Computed values

Calculations on an O atom (bonded to 1 In and 2 Ga; 3.80 Å from the defect) at an O vacancy holding one H (charge -1; as H on metal; the missing O was bonded to 3 In and 1 Ga; nearest metals In at 2.0 Å, Ga at 2.1 Å, In at 2.2 Å, In at 2.4 Å and Ga at 3.2 Å) in amorphous In-Ga mixed oxide with a molar In-to-Ga ratio of 1:1 with HSE06 on r²SCAN geometries (remark: such values missed their lab check; a learned potential made the glass; it may ionize in a larger cell; metals trap two of the electrons, and in HSE06 such forms are almost never as stable as charge +1) yield a ¹⁷O quadrupole coupling constant (C_Q) of 5.31 MHz. With r²SCAN + Landauer transport, we obtain for Si substituting for Co at the Σ9 (221)[1-10] symmetric tilt grain boundary in fluorite CoSi2 (0.79 solute atoms per nm²) (remark: this method missed its lab check on pure metals' clean boundaries; may not be converged) an excess specific resistance relative to the clean boundary of -0.14 fΩ m², an areal resistance of 1.85 fΩ m², a mean electron reflection probability of 60.0 % and a Landauer conductance per unit area of 0.3252 ×10¹⁵ S/m². Calculations on the Ta(NH3)F4*-to-Ta(NH2)(HF)F3* step on an ε-TaN(10-11) slab terminated by N atoms with harmonic transition-state theory on optB88-vdW//rev-vdW-DF2 (remark: the same calculation in rev-vdW-DF2 missed its lab check on barriers; only an estimate, as no saddle converged) yield a log₁₀ of the forward rate constant kf (s⁻¹) at 200 °C of -9.7, a log₁₀ of the forward rate constant kf (s⁻¹) at 300 °C of -5.5, a log₁₀ of the forward rate constant kf (s⁻¹) at 400 °C of -2.6 and a log10 kr (s⁻¹) for the reverse reaction at 300 °C of 2.2. Calculations on a regular Hf-O bond near the interface of orthorhombic Hf0.5Zr0.5O2(100) on amorphous SiO2 (0.2 Å into the orthorhombic Hf0.5Zr0.5O2 from interface 1, total charge 0, reaction: among the atoms of Hf-O + H2O, a step that breaks Hf-O, O-Si and O-H and forms O-H) with r2SCAN (remark: one path at one site in one model; a more direct path may be much lower; only H's modes are counted; not checked against measurements) yield a ΔZPE of the forward barrier for H of -0.144 eV, a ΔZPE of the forward barrier for D of -0.102 eV, a ZPE(transition state) − ZPE(final state) for hydrogen of -0.139 eV, a ZPE correction to the reverse activation energy (D) of -0.098 eV, a change in reaction energy due to zero-point energy, for hydrogen of -0.005 eV and a zero-point energy contribution to ΔE of reaction, with deuterium of -0.004 eV. Calculations on acetic acid adsorbed on bare β-Ga2O3(010) (coverage 0.73 per nm², reacted: split into C2H3O2 (on Ga) and H (on O), 1 O-H bond opened) with rev-vdW-DF2//r²SCAN+rVV10 (remark: the surface is metastable, as it has a lower form; other products may be lower) yield a reactive adsorption energy relative to the gas-phase molecule (negative = exothermic) of -2.94 eV. Calculations on the gas-phase reaction Ta(N(CH3)2)5 → Ta(CH3NCH2)(N(CH3)2)3 + HN(CH3)2 with r²SCAN-D4//PBE0-D3(BJ) (remark: the same calculation in ωB97M-V missed its lab check on main-group barriers) yield a transition-state enthalpy relative to reactants at 298 K, one step of 130.7 kJ/mol. Calculations on BCl3/H:4H-SiC(0001), with each top-layer Si bonded to a single H (molecularly adsorbed at 1.02 per nm²) with r²SCAN+rVV10 yield an E_def(surface) of 0.00 eV, an adsorbate preparation energy of 0.00 eV, an adsorbate-surface interaction energy E_int at the adsorbed geometry of -0.27 eV, a non-local van der Waals contribution to the adsorption energy of -0.21 eV, a zero-point energy change upon adsorption (ΔZPE) of 0.01 eV and a highest adsorbate harmonic frequency of 946 cm-1. Calculations on substitutional K on the Ga site (KGa) in wurtzite gallium mononitride (spin magnetic moments of 0 and 1 μB in charge states +2 and +1, respectively) with HSE06 (remark: the spin is unsure; may be a broken-symmetry spin state; such values missed their lab check) yield an emission linewidth at 0 K for electron capture by the +2 charge state of 0.29 eV. With HSE06, we obtain for a single Si vacancy in the near-interface region of HfO2 on (001)-oriented Si (at a depth of 3.1 Å in the Si from interface 1, between its upper (001) surface and HfO2, site bound to 4 Si) (remark: one site in one model; this method missed its lab check) an isotropic HFCC (29Si) of the atom with the largest spin population, charge state -1 of -315.0 MHz. With HSE06 on r²SCAN geometries, we obtain for a Zn atom (bonded to 4 O; 3.13 Å from the defect) at interstitial H (charge -1; as H on metal; nearest metals Zn at 1.7 Å, In at 2.0 Å, In at 2.8 Å, In at 3.0 Å and Zn at 3.1 Å) in amorphous In-Ga-Zn oxide (In:Ga:Zn = 5:1:6) (remark: such values missed their lab check; a learned potential made the glass; usually not the lowest form at this charge) a ⁶⁷Zn quadrupolar coupling constant C_Q of 18.5 MHz. With r2SCAN, we obtain for tin at the Σ11 (332)[1-10] symmetric tilt boundary of body-centered cubic Mo (1 solute atom per 0.93 nm²) (remark: not checked against measurements) a free surface segregation energy E_seg (bulk Mo substitutional reference, most stable site on either fracture surface, exothermic negative) of -2.66 eV. Calculations on the reaction Ru(cymene)(chd)(g) + 2 CH3CH(CH3)OH(g) → Ru(s) + C6H6(g) + 2 CH3C(CH3)O(g) + 5 C2H4(g) (chd: 1,3-cyclohexadiene, cymene: p-cymene) with ωB97M-V with measured sublimation enthalpies (remark: this method missed its lab check) yield a reaction enthalpy ΔH at T = 298 K of 2.98 eV. Calculations on a C atom (bonded to H and 2 C, and to 2 Ru and Al of the surface; one of 3 alike) of intact adsorbed NiCp2 on pristine RuAl(110) (adsorbate coverage of 1.00 per nm²) with RPBE ΔSCF on r²SCAN+rVV10 geometries (remark: its lab check passed, but had no case like this; partly dissociated, with a bond stretched by over 18%) yield an EB(C 1s) (EF = 0, calibrated to one experimental line) of 284.78 eV. With HSE06, we obtain for regular aluminum-oxygen bond near the interface of amorphous Al2O3 on amorphous InGa3Zn2O8 (0.1 Å into the amorphous InGa3Zn2O8 from interface 1, total charge 0, reaction: among the atoms of Al-O + H2, a step that breaks In-O and H-H and forms In-H, Zn-O and O-H) (remark: one path at one site in one model; not checked against measurements) a ΔE = E_final − E_initial of 0.89 eV. Calculations on the reaction Ge2H6(g) → Ge2H5* + H* (dissociative adsorption) at two neighbouring rebonded atoms at a step's foot (bare Si and bare Si) on clean Si(001)-(2×1) with rebonded SB steps (lateral cell area of 4.73 nm²) with rev-vdW-DF2//r²SCAN+rVV10 (remark: r2SCAN+rVV10 missed its lab check on barriers; a structure isn't fully relaxed; its electronic state is in doubt; the steps were kept buckled, though a level form with spins is lower in some methods) yield an Ea,rev of 1.86 eV. With HSE06, we obtain for an interstitial Zn atom (Zn(i)) in rhombohedral lead zirconate titanate 50/50 [R3m, no. 160] (remark: a lower state may be missing; this method missed its lab check on levels) a no-phonon line energy for hole trapping by the defect in charge state +1 of 3.15 eV, an E_rel (h⁺ capture at q = +1) of 0.88 eV, an avg. phonon energy (h⁺ capture at q = +1) of 76 meV, a classical nonradiative hole-trapping barrier (defect charge +1 before capture) of 1.46 eV, a peak emission energy Eem for hole capture at charge +1 (if radiative) of 2.27 eV and an emission bandwidth at 300 K for hole capture by a center of charge +1 of 0.64 eV. Calculations on the band of the antisymmetric C-H stretch of CH3 bonded to Si (6 modes per cell) at the reacting site after the step N-H* + SiMe3(NMe2) → N-SiMe3* + HNMe2 on AlN(10-10) with all Al on-top sites singly occupied by NH2 and all N on-top sites by H (A_cell = 0.9 nm²) with PBEsol (remark: not checked against measurements; the product may have lower forms; rough, from few k-points) yield an integrated IR absorption intensity per cell, summed over both in-plane polarisations of 99 km/mol. Calculations on an O atom (bonded to H and O, and to Hf of the surface; donating an H bond to O) of intact adsorbed H2O2 on HfO2 (amorphous, 6.7 surface OH per nm²) (adsorbate coverage of 0.84 per nm²) with r²SCAN+rVV10 (remark: one small patch, and a learned potential made the glass) yield a d(O–H) of 1.02 Å, an O–O bond length of 1.46 Å, an interatomic distance of the O-Hf bond (adsorbate to substrate) of 2.38 Å, a donated H-bond length (H···O) of 1.58 Å and a vertical position with respect to the top non-H surface atom prior to adsorption of -0.9 Å. Calculations on H2O adsorbed on a full inhibitor layer of butanethiol (bound by BuSH + OH* → C4H9S* + H2O; 4.1 per nm²) on a-WO3 with 4.1 OH/nm² (W native oxide model) (slab cell with a surface area of 1.46 nm²) with optB88-vdW//r²SCAN+rVV10 (remark: r2SCAN+rVV10 missed its lab check on layers' densities and losses; one patch of a glass that a learned potential made) yield a molecular adsorption energy (negative if bound) of -0.55 eV. With a collision-limit estimate on ωB97M-V//PBE0-D3(BJ) with Lindemann falloff, we obtain for the gas-phase reaction cyclo[C(CH2CH3)CH2CH2CH2CH2CH] → cyclo[C(CH2)CH2CH2CH2CH2CH] + CH3 (remark: not checked against measurements) a log10 of the upper-bound first-order rate constant (s⁻¹) at 300 °C under 100 Pa of N2 of -9.9. With ωB97M-V//ωB97X-D3(BJ), we obtain for the loss of O⁻ from ReOCl3 on gas-phase electron attachment to leave neutral ReCl3 (remark: not checked against measurements) a thermochemical reaction threshold ΔE(0 K) of 4.67 eV. Calculations on an additional lithium atom in the amorphous La2O3 matrix (midgap Fermi level) with HSE06 on r²SCAN geometries (remark: not checked against measurements; a learned potential made the glass) yield a q of the most stable charge state of 1 e. Calculations on the reaction Hf(NEtMe)4 → C12H31HfN4* + H* (by C-H scission; Hf(NEtMe)4 = tetrakis(ethylmethylamido)hafnium) at a full inhibitor layer of pyridine (bound by pyridine → C5H4N* + ½ H2; 4.7 per nm²) on Cu (111), bare (surface cell area 1.48 nm², p = 10 Pa) with transition-state theory on rev-vdW-DF2//r²SCAN+rVV10 (remark: not checked against measurements; a higher saddle may lie on the way; assumes that the H is carried off; the inhibitors move aside, over an unknown barrier; with estimated vibrations) yield a log10 of the site-normalized net reaction rate in s⁻¹ at 150 °C, with competing channels neglected of -30.0, a log10 of the site-normalized net reaction rate in s⁻¹ at 250 °C, with competing channels neglected of -25.1 and a log10 of the site-normalized net reaction rate in s⁻¹ at 350 °C, with competing channels neglected of -21.7. With optB88-vdW//r²SCAN+rVV10, we obtain for the reaction O-[C3H9Si]* + HfCl4 → O-HfCl3* + [C3H9Si]Cl at a full inhibitor layer of (dimethylamino)trimethylsilane (bound by SiMe3(NMe2) + H* → SiC3H9* + C2H7N; 2.8 per nm²), less one molecule per cell, on a-SiO2 with an OH site density of 4.1 sites/nm² (slab cell with a surface area of 1.45 nm²) (remark: not checked against measurements; one patch of a glass that a learned potential made; the slab has a lower form) a transition-state energy relative to the separated reactants of 0.62 eV, an Ea from the adsorbed state of 1.57 eV, an adsorbed-product state energy with respect to the isolated reactants of -0.75 eV and a reaction energy to the fully separated products, referenced to the separated reactants of -0.08 eV.